Within r²SCAN+rVV10, the etch step (*O)2(*S)SiF + HF(g) + NH3(g) → (*O)(*S)SiF2 + *OH + NH3(g) (HF breaking the Si-O back bond, with NH3 as the proton's relay; S in place of one of the site's O neighbours) on hydroxylated low-cristobalite SiO$_{2}$(101) with 4.9 non-geminal silanols per nm² (cell area 1.63 nm²) (remark: the saddle covers only a later part of the step) is found to have a Si-F distance at the transition state (a bond that the reaction forms) of 1.60 Å, a N-H distance at the transition state (a bond that the reaction forms) of 1.01 Å, a O-H distance at the transition state (a bond that the reaction forms) of 1.04 Å, a F-H distance at the transition state (a bond that the reaction breaks) of 2.70 Å, a N-H distance at the transition state (a bond that the reaction breaks) of 1.61 Å and a Si-O distance at the transition state (a bond that the reaction breaks) of 2.39 Å.
Within r²SCAN+rVV10, the etch step (*Si)2(*SiF)SiF + HF(g) → (*Si)2SiF2 + *SiHF (HF breaking the Si-Si dimer bond) on F-terminated Si(100)-(2×1), one F per dimer atom (cell area 1.18 nm²) is found to have a Si-F distance at the transition state (a bond that the reaction forms) of 1.95 Å, a Si-H distance at the transition state (a bond that the reaction forms) of 2.10 Å, a F-H distance at the transition state (a bond that the reaction breaks) of 1.00 Å, a Si-Si distance at the transition state (a bond that the reaction breaks) of 2.96 Å and a lower bound on the transition state's imaginary frequency of 389 cm-1.